- CuAl5Se6S2 (R3m): DFT (PBEsol) hole effective mass (harmonic mean over directions) 0.735 m_e
- CaNa2SiSe4 (I-42m): PET-OMat-S (machine-learned potential) E_f -1.1 eV/atom
- Pb2AgLiS3 (Cm): hybrid DFT (HSE06) calculated electronic band gap 1.4 eV
- Al4GaInSb2As4 (C2/m): DFT (r2SCAN) E_f -0.1 eV/atom
- Ga4La5 (C2/m): DFT (r2SCAN) lattice constant a 11.29 Å, cell length b 4.746 Å, c lattice constant 10.74 Å, ρ 6.279 g/cm³, average distance from each atom to its closest neighbor 2.950 Å, angle β between the conventional lattice vectors a and c 116.5 deg
- AlSc2N3 (Cm), same cell size and shape as In2AlN3: DFT (PBEsol) average distance from each atom to its closest neighbor 2.017 Å, mean bond length between the Sc site and its 4 nearest neighbours 2.116 Å
- GaRhHf (P-62m): MACE-MPA-0 (machine-learned potential) c44 80.16 GPa, isotropic Poisson ratio (VRH) 0.336, polycrystalline P-wave velocity 4.476 km/s, transverse sound velocity vt of the polycrystalline aggregate 2.225 km/s, Debye temperature from elastic wave velocities 290.6 K
- HfSn3S3Se5 (P3m1), +2% (0001) biaxial strain: r²SCAN+rVV10 ε⊥ (normal to the (0001) plane) -1.581 %
- ReMo2WS8, 2D form, uniaxial strain εxx = +1%, x ∥ shortest lattice vector: GFN1-xTB (tight binding) N(E) within ~0.2 eV of EF 0.315 states/eV per atom, strain energy Es 0.625 meV atom⁻¹, in-plane uniaxial stress (+ tensile, − compressive) 0.781 N/m
- GaZnPdPt (P4mm), same cell size and shape as PtPdAgGa: DFT (LDA) N(E) within ~0.2 eV of EF 0.337 states/eV per atom, ⟨vF⟩ 7.189 10⁵ m/s
- Cs2SeI6 (Fm-3m): N12 E_f -0.7 eV/atom
- CaGa2Sb (P4/mmm): optPBE-vdW (remark: doubtful) ⟨vF⟩ 6.700 10⁵ m/s
- MnVSrP2 (I-4m2): hybrid DFT (HSE06) (remark: doubtful: it includes the strain energy of another functional's geometry) E_f -0.9 eV/atom
- AlMnLa3S7 (P63), treated as non-magnetic: DFT (r2SCAN) (remark: doubtful: two programs disagree under PBEsol) energy difference ΔE with respect to the ferromagnetically initialised state 1970 meV per Mn atom
- NiVY2O6 (R-3): DFT (PBEsol) (remark: doubtful) N(E) within ~0.2 eV of EF 0.447 states/eV per atom, spin polarization P close to the Fermi level -99.95 %, maximum local spin moment 1.357 Bohr magnetons
- AlIn2YP4 (I4/mmm): DFT (PBEsol) N(E) within ~0.2 eV of EF 0.317 states/eV per atom